[r²SCAN with semicore states] amorphous 4:1:1 indium-gallium-zinc oxide, 12 Zn atoms, defect-free, quenched sample 5 (remark: such values missed their lab check; a learned potential made the glass): ⁶⁷Zn C_Q magnitude averaged over all sites = 17.7 MHz, ⁶⁷Zn QCC C_Q (mean magnitude over the 6 atoms with oxygen coordination number 4) = 19.6 MHz, ⁶⁷Zn QCC C_Q (mean magnitude over the 6 atoms with oxygen coordination number 5) = 15.8 MHz
[r²SCAN with semicore states] amorphous 1:4:1 indium-gallium-zinc oxide, 12 Zn atoms, defect-free, quenched sample 5 (remark: such values missed their lab check; a learned potential made the glass): ⁶⁷Zn C_Q magnitude averaged over all sites = 24.0 MHz, ⁶⁷Zn QCC C_Q (mean magnitude over the 7 atoms with oxygen coordination number 4) = 26.9 MHz, ⁶⁷Zn QCC C_Q (mean magnitude over the 5 atoms with oxygen coordination number 5) = 19.9 MHz